First-principles data

Formula & Space group & Functional & Result \\
\hline
YInGaAlN$_{4}$ & Cm, monoclinic & GGA-PBEsol & hole eff. mass (directional harmonic avg.) 1.721 mₑ; polycrystalline shear modulus in the Voigt-Reuss-Hill approximation 50.39 GPa; Hill Young's modulus E$_{H}$ 135.3 GPa; maximum phonon frequency at Γ (simulation cell) 717.1 cm-1; formation energy referenced to the Cm phases of In$_{2}$GaAlN$_{4}$ and Y$_{2}$GaAlN$_{4}$ 6.093 meV atom⁻¹; polycrystalline Poisson's ratio ν (Hill average) 0.343 \\
MnCoP & P-62m, hexagonal & GGA-PBE & highest spin magnetic moment among all atomic sites 2.649 μB \\